According to r²SCAN, B6Sb5P (space group P31m) (+3% shear strain between [11-20] and [0001]) (remark: without LO-TO splitting) has a highest-frequency Γ mode without LO–TO splitting of 693 cm-1. At the MACE-MPA-0 (machine-learned potential) level, trigonal NbVW intermetallic (space group No. 156) shows a cell volume per atom of 15.9 Å^3/atom. According to TASK, trigonal HfSnS₄ (hafnium tin sulfide) (space group No. 164) (1/1 SL) has a computed energy gap of 1.90 eV. At the r²SCAN level, orthorhombic Y₂RuNiZn intermetallic (space group No. 44) (biaxially strained by +2% in the (001) plane, cell otherwise fixed) (remark: without LO-TO splitting) shows a highest-frequency Γ mode without LO–TO splitting of 184 cm-1. At the SOGGA level, SrLa2S2H4 (space group I4/mmm) shows a wavenumber of the lowest-lying optical phonon at the Brillouin zone centre (negative if imaginary) of 74.74 cm-1, a mean electronic dielectric constant ε∞ of 6.706 and a directionally averaged long-wavelength refractive index of 2.590. At the HSE06 level, tetragonal AgV₂Ga₄ intermetallic (space group No. 139) shows a computed energy gap of 0.00 eV. At the r2SCAN+D3(BJ)-ATM level, Ga4C3 (space group R-3m) shows a reciprocal of the direction-averaged inverse hole effective mass of 0.370 m_e. At the rev-vdW-DF2 level, rhombohedral ordered BaS₀.₂₅Se₀.₇₅ (space group No. 166) shows a reciprocal of the direction-averaged inverse hole effective mass of 0.503 m_e. At the r²SCAN level, tetragonal YNiHgGe₂ (yttrium nickel mercury germanide) (space group No. 119) (remark: without LO-TO splitting) shows a highest-frequency Γ mode without LO–TO splitting of 272 cm-1. According to PET-OMat-S+D3(BJ) (machine-learned potential), monoclinic In₃GaAlP₅ (indium gallium aluminum phosphide) (space group No. 8) has a wavenumber of the lowest-lying optical phonon at the Brillouin zone centre (negative if imaginary) of 56.63 cm-1. At the PBEsol+SOC level, cubic LaYGaAl intermetallic (space group No. 216) shows an E_form of -0.48 eV per atom. According to LDA, tetragonal K₄OCl₂ (space group No. 139) has a reciprocal of the direction-averaged inverse hole effective mass of 1.231 m_e.